Computed values

AlN (aluminum nitride), arsenic atom occupying an aluminum lattice site (As_Al), most stable configuration of each charge state by r²SCAN (remark: not checked against measurements) -> (0/2-) defect level above the top of the valence band 3.98 eV, pressure coefficient of the (0/-2) transition level relative to the valence band maximum 21 meV/GPa, pressure coefficient of the energy separation from the (0/-2) level up to the CBM 21 meV/GPa
phosphosilicate glass (P/Si molar ratio 0.125, simulated as Si₃₂P₄O₇₄), reaction P=O + H2O → P(OH)-OH of one molecule with one P=O bond, at a 1.45 Å bond chosen as representative, where the P under attack has four O neighbors at 1.45, 1.55, 1.55 and 1.59 Å and the O of the double bond is bonded to 1 P by r²SCAN on r²SCAN+rVV10 geometries (remark: the same calculation in r2SCAN+rVV10 missed its lab check on reaction energies; the glass is a bond-switching model) -> ΔE_rxn (vs. free molecule + empty glass, negative = favourable) 0.61 eV
one Rh atom on free-standing single-layer 1H-MoS₂ with 2 S vacancies at nearest separation across the two faces, at +6% (tensile) biaxial strain, adatom at its adsorption site, supercell with 79 sheet atoms by r²SCAN+rVV10 -> absolute HOMO level on the vacuum scale, atom side -5.79 eV, absolute LUMO level on the vacuum scale, atom side -5.45 eV
the reaction Co(CH3CH(CH3)NCHCNCH(CH3)CH3)(iPr-dad)* → Co(iPr-dad)* + CH3CH(CH3)NCHCNCH(CH3)CH3* on Si-terminated CoSi2(111), iPr-dad: 1,4-diisopropyl-1,4-diazabutadiene by harmonic transition-state theory on rev-vdW-DF2 (remark: this method missed its lab check on barriers; the barrier may be too low, as DFT didn't follow the whole path; the barrier may be far too high, as the path may not begin at the reactant's lowest pose; DFT didn't follow the whole path) -> log10(k_rev/s⁻¹) at 300 °C, per site at unit coverages -2.0
gaseous [Hf(nPr)4]2 by PBE0-D3(BJ) -> dipole moment 3.53 D, energy of the highest-lying occupied molecular orbital -6.43 eV, computed HOMO-LUMO separation 5.20 eV, ZPE correction to the electronic energy 1940.2 kJ mol⁻¹, entropy at 298 K and standard pressure 1044 J/(mol K), harmonic wavenumber of the strongest infrared band 3034 cm⁻¹
amorphous Al2O3, reaction Al-O + H2S → Al-SH + H-O of one molecule with one Al-O bond, at one 1.75 Å bond picked as typical, with the attacked Al bonded to 4 O, and the leaving O to 3 Al at angles of 123° and 132° to the bond by PBE0-D3(BJ) on r²SCAN+rVV10 geometries (remark: a learned potential made the glass) -> computed Γ-point band gap of the cell before the molecule is introduced 6.23 eV, computed Eg (supercell, Γ, pre-reaction complex) 5.91 eV
uncovered (0001) face of ruthenium, C atom (in C9H15Pt; bonded to 2 H and C, and to Ru of the surface) of the adsorbed product of the step Pt(MeCp)Me3 → C9H15Pt* + H* (Pt(MeCp)Me3 dissociates at a C-H bond of the ring's methyl), surface concentration Γ = 0.99 nm⁻² by r²SCAN ΔSCF on r²SCAN+rVV10 geometries (remark: not checked against measurements; the product may have lower forms) -> core-level C 1s binding-energy shift (relative to C bonded to 3 H and C in gaseous Pt(MeCp)Me3, after adding the adsorbate-free surface's work function) -2.06 eV, initial-state part of the C 1s shift (relative to C bonded to 3 H and C in gaseous Pt(MeCp)Me3, after adding the adsorbate-free surface's work function) 1.11 eV, final-state (screening) part of the C 1s shift (relative to C bonded to 3 H and C in gaseous Pt(MeCp)Me3, after adding the adsorbate-free surface's work function) -3.17 eV
isolated neutral Si–Br diatomic system, lowest-energy state found, with respect to the isolated atoms by scalar-relativistic ωB97M-V (remark: not checked against measurements) -> V(r = 1.1 Å) 62.06 eV, V(r = 1.2 Å) 40.73 eV, V(r = 1.3 Å) 25.69 eV, V(r = 1.4 Å) 15.30 eV, V(r = 1.5 Å) 8.243 eV, V(r = 1.6 Å) 3.546 eV